With r2SCAN, we obtain for an O atom (bonded to 1 In and 2 Ga; 2.69 Å from the defect) at an O vacancy with one H 3.0 Å away (charge -1; as H on metal; the missing O was bonded to 3 Ga; the metals nearest to the vacant site are Ga at 1.4 Å, Ga at 1.7 Å, Ga at 2.2 Å, Ga at 3.5 Å and Ga at 3.5 Å) in amorphous indium gallium oxide with an atomic In:Ga ratio of 1:5 (remark: not checked against measurements; a learned potential made the glass; metals trap two of the electrons, and in HSE06 such forms are almost never as stable as charge +1; includes a lasting rearrangement of the glass; without the cell's charged background, about 0.2 eV higher per unit of positive charge; with the core hole its sign may differ) an O 1s BE shift (initial state only) vs. mean O BE of the defect-free film of 0.18 eV and a ΔEB(O 1s, initial state) with respect to the same site in the defect-free cell of -0.12 eV.
Calculations on an O atom (bonded to 3 In; to 2 In and 2 Zn without the defect; 3.66 Å from the defect) at interstitial H (charge -1; as a hydroxyl; nearest metals Zn at 2.4 Å, Zn at 2.5 Å, In at 2.7 Å, In at 2.8 Å and In at 3.0 Å) in amorphous In-Zn oxide (In:Zn = 2:1) with r2SCAN (remark: not checked against measurements; a learned potential made the glass; metals trap two of the electrons, and in HSE06 such forms are almost never as stable as charge +1; includes a lasting rearrangement of the glass; without the cell's charged background, about 0.2 eV higher per unit of positive charge; with the core hole its sign may differ) yield an O 1s BE shift (initial state only) vs. mean O BE of the defect-free film of -0.67 eV and a ΔEB(O 1s, initial state) with respect to the same site in the defect-free cell of -0.58 eV.
With r2SCAN, we obtain for an O atom (bonded to 1 In and 3 Ga; to 1 In and 2 Ga without the defect; 3.41 Å from the defect) at interstitial H (charge -1; as a hydroxyl; nearest metals Ga at 2.3 Å, Ga at 2.5 Å, In at 2.6 Å, Ga at 2.6 Å and In at 2.9 Å) in amorphous indium gallium oxide with an atomic In:Ga ratio of 1:1 (remark: not checked against measurements; a learned potential made the glass; metals trap two of the electrons, and in HSE06 such forms are almost never as stable as charge +1; includes a lasting rearrangement of the glass; without the cell's charged background, about 0.2 eV higher per unit of positive charge; with the core hole its sign may differ) an O 1s BE shift (initial state only) vs. mean O BE of the defect-free film of 0.10 eV and a ΔEB(O 1s, initial state) with respect to the same site in the defect-free cell of 0.09 eV.
With r2SCAN, we obtain for an O atom (bonded to 3 Ga; 3.06 Å from the defect) at an O vacancy (charge 0; the missing O was bonded to 3 In and 1 Ga; nearest metals Ga at 1.6 Å, In at 1.8 Å, In at 2.6 Å, In at 2.7 Å and Ga at 3.2 Å) in amorphous InGaZnO_x (In/Ga/Zn molar ratio 1/4/1) (remark: not checked against measurements; a learned potential made the glass; with the core hole its sign may differ) an O 1s BE shift (initial state only) vs. mean O BE of the defect-free film of -0.12 eV and a ΔEB(O 1s, initial state) with respect to the same site in the defect-free cell of -0.16 eV.
Calculations on an O atom (bonded to 1 In and 3 Zn; 2.65 Å from the defect) at an O vacancy holding one H (charge -1; as H on metal; the missing O was bonded to 1 In and 3 Zn; nearest metals Zn at 1.8 Å, Zn at 2.0 Å, Zn at 2.2 Å, In at 2.7 Å and Zn at 3.0 Å) in amorphous indium zinc oxide with an atomic In:Zn ratio of 1:5 with r2SCAN (remark: not checked against measurements; a learned potential made the glass; it may ionize in a larger cell; metals trap two of the electrons, and in HSE06 such forms are almost never as stable as charge +1; includes a lasting rearrangement of the glass; without the cell's charged background, about 0.2 eV higher per unit of positive charge; with the core hole its sign may differ) yield an O 1s BE shift (initial state only) vs. mean O BE of the defect-free film of 0.17 eV and a ΔEB(O 1s, initial state) with respect to the same site in the defect-free cell of 0.12 eV.
With r2SCAN, we obtain for an O atom (neighbours Ga at 1.79 Å (which has 4 O), Ga at 1.88 Å (4 O), Ga at 1.98 Å (3 O); 3.05 Å from the defect) at an O vacancy holding one H (charge -1; as H on metal; the missing O was bonded to 3 Ga; nearest metals Ga at 1.5 Å, Ga at 1.7 Å, Ga at 2.1 Å, Zn at 3.6 Å and Ga at 3.6 Å) in amorphous Ga-Zn oxide (Ga:Zn = 2:1) (remark: not checked against measurements; a learned potential made the glass; metals trap two of the electrons; without the cell's charged background, about 0.2 eV higher per unit of positive charge; with the core hole its sign may differ) an O 1s BE shift (initial state only) vs. mean O BE of the defect-free film of -0.11 eV and a ΔEB(O 1s, initial state) with respect to the same site in the defect-free cell of -0.75 eV.
With r2SCAN, we obtain for an O atom (bonded to 2 In and 1 Ga; 3.05 Å from the defect) at interstitial H (charge -1; as H on metal; nearest metals In at 1.8 Å, In at 2.1 Å, Ga at 2.7 Å, Ga at 2.8 Å and In at 3.2 Å) in amorphous InGaZnO_x (In/Ga/Zn molar ratio 2/3/1) (remark: not checked against measurements; a learned potential made the glass; the structure isn't a minimum in HSE06; usually not the lowest form at this charge; includes a lasting rearrangement of the glass; without the cell's charged background, about 0.2 eV higher per unit of positive charge; with the core hole its sign may differ) an O 1s BE shift (initial state only) vs. mean O BE of the defect-free film of 0.06 eV and a ΔEB(O 1s, initial state) with respect to the same site in the defect-free cell of -0.03 eV.
With r2SCAN, we obtain for an O atom (bonded to 2 In and 1 Ga; 2.61 Å from the defect) at an O vacancy with one H 4.3 Å away (charge +1; as H on metal; the missing O was bonded to 1 In and 2 Ga; the metals nearest to the vacant site are Ga at 1.9 Å, In at 2.0 Å, Ga at 2.3 Å, In at 2.9 Å and Ga at 3.5 Å) in amorphous indium gallium oxide with an atomic In:Ga ratio of 1:2 (remark: not checked against measurements; a learned potential made the glass; without the cell's charged background, about 0.2 eV higher per unit of positive charge; with the core hole its sign may differ) an O 1s BE shift (initial state only) vs. mean O BE of the defect-free film of -0.12 eV and a ΔEB(O 1s, initial state) with respect to the same site in the defect-free cell of 0.03 eV.
With r2SCAN, we obtain for an O atom (neighbours Ga at 1.85 Å (which has 4 O), In at 2.03 Å (4 O), In at 2.18 Å (5 O); 2.21 Å from the defect) at an O vacancy (charge +2; the missing O was bonded to 3 In and 1 Ga; nearest metals In at 2.2 Å, In at 2.3 Å, In at 2.5 Å, Ga at 2.6 Å and Ga at 3.1 Å) in amorphous InGaZnO_x (In/Ga/Zn molar ratio 2/1/3) (remark: not checked against measurements; a learned potential made the glass; without the cell's charged background, about 0.2 eV higher per unit of positive charge; with the core hole its sign may differ) an O 1s BE shift (initial state only) vs. mean O BE of the defect-free film of 0.40 eV and a ΔEB(O 1s, initial state) with respect to the same site in the defect-free cell of 0.33 eV.
Calculations on an O atom (bonded to 3 Ga; 3.98 Å from the defect) at interstitial H (charge -1; as a hydroxyl; nearest metals Zn at 2.5 Å, Ga at 2.5 Å, Zn at 2.6 Å, Ga at 2.8 Å and Ga at 3.0 Å) in amorphous gallium zinc oxide with an atomic Ga:Zn ratio of 5:1 with r2SCAN (remark: not checked against measurements; a learned potential made the glass; metals trap two of the electrons; without the cell's charged background, about 0.2 eV higher per unit of positive charge; with the core hole its sign may differ) yield an O 1s BE shift (initial state only) vs. mean O BE of the defect-free film of -0.13 eV and a ΔEB(O 1s, initial state) with respect to the same site in the defect-free cell of 0.08 eV.
With r2SCAN, we obtain for an O atom (bonded to 3 In and 1 Ga; 3.99 Å from the defect) (the higher in shift of 2 such) at interstitial H (charge -1; as H on metal; nearest metals Ga at 1.6 Å, In at 2.5 Å, In at 2.8 Å, In at 3.0 Å and Ga at 3.2 Å) in amorphous indium gallium oxide with an atomic In:Ga ratio of 2:1 (remark: not checked against measurements; a learned potential made the glass; usually not the lowest form at this charge; without the cell's charged background, about 0.2 eV higher per unit of positive charge; with the core hole its sign may differ) an O 1s BE shift (initial state only) vs. mean O BE of the defect-free film of 0.12 eV and a ΔEB(O 1s, initial state) with respect to the same site in the defect-free cell of -0.06 eV.
Calculations on an O atom (bonded to 1 Ga and 2 Zn; 3.97 Å from the defect) at interstitial H (charge +1; as a hydroxyl; nearest metals Zn at 2.4 Å, Ga at 2.4 Å, Zn at 2.4 Å, Ga at 2.6 Å and Zn at 3.0 Å) in amorphous gallium zinc oxide with an atomic Ga:Zn ratio of 1:1 with r2SCAN (remark: not checked against measurements; a learned potential made the glass; without the cell's charged background, about 0.2 eV higher per unit of positive charge; with the core hole its sign may differ) yield an O 1s BE shift (initial state only) vs. mean O BE of the defect-free film of -0.23 eV and a ΔEB(O 1s, initial state) with respect to the same site in the defect-free cell of 0.16 eV.
With r2SCAN, we obtain for an O atom (bonded to 3 In and 1 Ga; 3.04 Å from the defect) at an O vacancy (charge +2; the missing O was bonded to 2 In and 1 Ga; nearest metals In at 2.0 Å, In at 2.3 Å, Ga at 2.5 Å, In at 3.1 Å and In at 3.4 Å) in amorphous InGaZnO_x (In/Ga/Zn molar ratio 2/1/1) (remark: not checked against measurements; a learned potential made the glass; includes a lasting rearrangement of the glass; without the cell's charged background, about 0.2 eV higher per unit of positive charge; with the core hole its sign may differ) an O 1s BE shift (initial state only) vs. mean O BE of the defect-free film of -0.15 eV and a ΔEB(O 1s, initial state) with respect to the same site in the defect-free cell of -0.28 eV.
With r2SCAN, we obtain for an O vacancy (charge 0) in amorphous InGaZnO_x (In/Ga/Zn molar ratio 3/1/1) (remark: not checked against measurements; a learned potential made the glass; with the core hole its sign may differ; some sites may ionize in a larger cell; some sites aren't minima in HSE06; some sites include a lasting rearrangement of the glass) a ΔBE(O 1s) (initial state, with defect minus without for the same atoms, mean over O at r ≤ 4 Å from the defect, 31-site average) of 0.06 eV, an initial-state ΔEB(O 1s) (mean for the defect's O neighbors within 4 Å, referenced to the same atoms in the defect-free cell, lowest of 31 sites) of -0.06 eV, a ΔBE(O 1s) (initial state, with defect minus without for the same atoms, mean over O at r ≤ 4 Å from the defect, max over 31 sites) of 0.31 eV and a scatter (1σ) of the initial-state O 1s binding-energy shift among 31 sites, each averaged over the O within 4 Å of the defect, relative to the same atoms without it of 0.08 eV.
With r2SCAN, we obtain for an O atom (bonded to 4 In; 3.04 Å from the defect) at an O vacancy (charge 0; the missing O was bonded to 3 In; nearest metals In at 1.8 Å, In at 1.9 Å, In at 2.2 Å, Zn at 3.4 Å and Zn at 3.5 Å) in amorphous In-Zn oxide (In:Zn = 5:1) (remark: not checked against measurements; a learned potential made the glass; it may ionize in a larger cell; includes a lasting rearrangement of the glass; with the core hole its sign may differ) an O 1s BE shift (initial state only) vs. mean O BE of the defect-free film of 0.12 eV and a ΔEB(O 1s, initial state) with respect to the same site in the defect-free cell of 0.10 eV.
Calculations on an O atom (bonded to 4 Zn; 3.24 Å from the defect) at an O vacancy holding one H (charge +1; as H on metal; the missing O was bonded to 1 Ga and 3 Zn; nearest metals Ga at 1.8 Å, Zn at 2.1 Å, Zn at 2.6 Å, Zn at 2.8 Å and Ga at 3.2 Å) in amorphous gallium zinc oxide with an atomic Ga:Zn ratio of 1:5 with r2SCAN (remark: not checked against measurements; a learned potential made the glass; without the cell's charged background, about 0.2 eV higher per unit of positive charge; with the core hole its sign may differ) yield an O 1s BE shift (initial state only) vs. mean O BE of the defect-free film of 0.04 eV and a ΔEB(O 1s, initial state) with respect to the same site in the defect-free cell of 0.25 eV.